crystal & space group & system & method & remark & γ_surf [J m⁻²] & measured \\
\hline
Zr4CuP & P4/mcc & (100) surface & r²SCAN & - & 1.97 & - \\
GeRu2Ta & I4/mmm, #139 & (100) slab & r2SCAN+rVV10 & - & 1.55 & - \\
Ce2FeRu3 & R-3m, #166 & (11-20) slab & r2SCAN+rVV10 & - & 1.71 & - \\
Ni3Si4 & Pnma, #62 & (201) slab, non-spin-polarized & r²SCAN & - & 1.40 & - \\
CuSb & P6_3/mmc, #194 & (11-21) slab & r²SCAN & - & 0.62 & - \\
Pd4SiZn & Pnma, #62 & (101) slab & RPBE & - & 1.13 & - \\
defect chalcopyrite Ga2Te4Zn & - & (100) slab & r²SCAN & - & 0.40 & - \\
Nb5Te4 & I4/m & (110) surface & r²SCAN & - & 0.36 & - \\
B15Cu16InSe32 & I-4, #82 & (110) slab & r²SCAN & - & 0.27 & - \\
CoMn3 & Cmcm, #63 & (221) slab & r²SCAN & - & 1.98 & - \\
La3AlO6 & Cmc21 & (110) surface & r2SCAN+rVV10 & - & 1.06 & - \\
ThNiSn & F-43m & (210) surface, no spin & r²SCAN & may be polar & 1.49 & - \\
Ba2F4O3W & Cc, #9 & (010) slab & r²SCAN & - & 0.49 & - \\
Ca2Ge3O8 & C2/m, #12 & (22-1) slab & r²SCAN & - & 0.92 & - \\
Ni5Ir4 & I4/mmm & (110) surface & r²SCAN & - & 2.65 & - \\
Cu4Ti & Pnma, #62 & (010) slab & r²SCAN & - & 1.76 & - \\
ordered Hg0.25Zn0.75S & Pmn2_1, #31 & (010) slab & r2SCAN+rVV10 & - & 0.51 & - \\
α-Zr & P63/mmc & (20-23) surface & r²SCAN & - & 1.80 & Zr (α (hcp), P63/mmc): mean surface energy = 1.9 J/m² \\
Nb6Zn7 & R-3m, #166 & (10-11) slab & r²SCAN & - & 2.19 & - \\
Ba3Cu4Sb4 & C2/m, #12 & (40-1) slab & r²SCAN & - & 0.57 & - \\
MgNZr3 & Pm-3m, #221 & (110) slab & r²SCAN & - & 2.05 & - \\
HfZrS6 & Pm & (001) surface & r2SCAN+D4 & - & 0.13 & - \\
BiCaLaO6Sr & Pc, #7 & (11-2) slab & r²SCAN & may be polar & 1.16 & - \\
LaNiSb & P6_3/mmc, #194 & (11-24) slab, non-spin-polarized & r²SCAN & - & 0.92 & - \\
Si3Te4 & R-3m, #166 & (0001) slab & r2SCAN+rVV10 & - & 0.18 & - \\
Al5Co2Ti & I4/mmm, #139 & (114) slab & r²SCAN & - & 1.88 & - \\
Ti2MoIr & Fm-3m & (221) surface & r²SCAN & - & 2.91 & - \\
La4O9Sr3 & Cc, #9 & (110) slab & r²SCAN & - & 0.98 & - \\
Bi4Cu3O32TlW8 & P-1, #2 & (100) slab & r²SCAN & - & 0.30 & - \\
GeI2Cl & C2/m & (010) surface & r2SCAN+rVV10 & - & 0.10 & - \\
Mg5Zn6 & P3m1, #156 & (0001) slab & r²SCAN & - & 0.74 & - \\
Nb4Si3W & I4/mcm, #140 & (101) slab & r²SCAN & - & 2.62 & - \\